First-principles data

Within r²SCAN+rVV10//rev-vdW-DF2, molybdenum tetraiodide in Cmc21, no. 36 (remark: not checked against measurements; open d shells are described poorly without a U) is found to have a ΔEf (from solid Mo and I₂ gas) of -0.56 eV/atom. Within rev-vdW-DF2//r²SCAN+rVV10, the reaction In(acac)* + 2 F* → In vacancy + InF2(acac)(g) at a top In atom (originally bonded to 6 F) on (01-12)-oriented InF3 surface (1.17 nm² cell) (remark: not checked against measurements) is found to have a desorption energy (E_des) of the etch product of 3.82 eV.